First-principles data

S at the Ir(111)/TaN(0001) coincidence interface with Ta-terminated WC-type TaN, lowest-energy site, one solute atom per 1.02 nm², 16:13 surface unit cell match, twist angle 13.9°, TaN strain 2.7% and 2.7% / r²SCAN (remark: an idealized interface, with no sites tried inside the TaN) / r_min(S–Ir) measured from the solute 2.21 Å / r_min(S–Ta) measured from the solute 2.32 Å / Bader charge of the S solute -0.69 e / Voronoi atomic volume of segregated S 15.0 Å³
gaseous InF3(C2H4), name: (ethylene)trifluoroindium / binary-encounter-Bethe (BEB) theory on Hartree-Fock orbitals with an ωB97M-V threshold (remark: not checked against measurements) / ⟨σ_ion v⟩ for Maxwellian electrons at kT_e = 2 eV 4.1e-17 m³/s / ⟨σ_ion v⟩ for Maxwellian electrons at kT_e = 3 eV 5.8e-16 m³/s / ⟨σ_ion v⟩ for Maxwellian electrons at kT_e = 5 eV 6e-15 m³/s / ⟨σ_ion v⟩ for Maxwellian electrons at kT_e = 10 eV 4.6e-14 m³/s